First-principles data

SrGeTeO₆(11-22)/GST124(0001)
functional: r2SCAN+rVV10
work of separation: 0.33 J/m²
shortest distance across: 1.99 Å
interface dipole: 0.78 eV